Simulation summary

As3 Nb8 P5 (space group Cmm2) by hybrid DFT (HSE06) -> density of states within about 0.4 eV of the Fermi level 0.159 states/eV per atom
LaNi2In (space group P63/mmc) by DFT (r2SCAN) -> density of states within about 0.4 eV of the Fermi level 0.690 states/eV per atom